DFT results

At the r2SCAN meta-GGA level, an O atom (bonded to 1 In, 1 Ga and 1 Zn; 2.69 Å from the defect) at an O vacancy holding one H (charge -1; as H on metal; the missing O was bonded to 2 In, 1 Ga and 1 Zn; nearest metals Ga at 1.8 Å, Zn at 1.9 Å, In at 2.3 Å, In at 3.5 Å and In at 3.6 Å) in a-InGaZnO₄ obtained at a quenching rate of 270 K ps⁻¹ (remark: such values missed their lab check; a learned potential made the glass; metals trap two of the electrons, and in HSE06 such forms are almost never as stable as charge +1; includes a lasting rearrangement of the glass) shows an electric quadrupole coupling constant C_Q of the O-17 nucleus of 2.39 MHz and an asymmetry η_Q of the quadrupole coupling tensor of 0.79.

According to r2SCAN+rVV10//rev-vdW-DF2, SiClN(CH₃)₂ surface species on a TaSi₂(101̄2) slab with silicon termination (remark: the same calculation in rev-vdW-DF2 missed its lab check) has a formation energy, gas references CH₄, NH₃, SiH₄, HCl and H₂ of -0.61 eV.

At the DD-PBE0 on r2SCAN+rVV10 geometries level, the perovskite modification of SrTiO₃ (pseudomorphic (110) layer, biaxial strain ε_∥ = +2%, Cc) (remark: not checked against measurements) shows a theoretical energy band gap of 3.7 eV.

According to r2SCAN meta-GGA, NiAl (nickel monoaluminide) (No. 221) ([110] tensile deformation with full transverse and shear relaxation) has a transverse strain perpendicular to the loading direction and to [001] at 1% tensile strain of 0.1 %, a transverse strain perpendicular to the loading direction and to [001] at 2.5% tensile strain of 0.3 %, a transverse strain perpendicular to the loading direction and to [001] at 5% tensile strain of 0.6 % and a transverse strain perpendicular to the loading direction and to [001] at 7.5% tensile strain of 0.8 %.